Computed values

C28H26Ge2 (P-1)
functional: PBEsol+D3(BJ)
remark: doubtful
hole eff. mass (directional harmonic avg.): 4.104 mₑ

In2AlAs3 (I4/mmm)
functional: HSE06
average DOS within approximately ±0.2 eV of the Fermi level: 0.421 states/eV per atom